- trigonal RbNaZrBr6 (space group P-31c, no. 163): r²SCAN+rVV10 shifted to the HSE06 gap photon energy at which the direct absorption coefficient reaches 1 μm⁻¹ 4.19 eV, theoretical energy difference ΔE (absorption onset minus band gap) 0.04 eV, photon energy at which the direct absorption coefficient reaches 10 μm⁻¹ 4.27 eV, coefficient of direct absorption for 589 nm light 0.00 per μm, η_max of an ideal 0.5 μm thick solar cell (direct transitions only) 0.0 %
- monoclinic CuAlBr2Cl2 (space group C2, no. 5): r²SCAN+rVV10 shifted to the HSE06 gap photon energy at which the direct absorption coefficient reaches 1 μm⁻¹ 4.57 eV, theoretical energy difference ΔE (absorption onset minus band gap) 0.19 eV, photon energy at which the direct absorption coefficient reaches 10 μm⁻¹ 5.79 eV, coefficient of direct absorption for 589 nm light 0.00 per μm, η_max of an ideal 0.5 μm thick solar cell (direct transitions only) 0.0 %